DFT results

Q: What does HSE06 with spin-orbit coupling give for triclinic Ba₄Sr₂Y₃Sb₃O₁₈ (#1)?
A: The difference between the direct and fundamental band gaps (HSE06+SOC) is 0.00 eV and the decrease in the HSE06 bandgap on including SOC is 0.00 eV.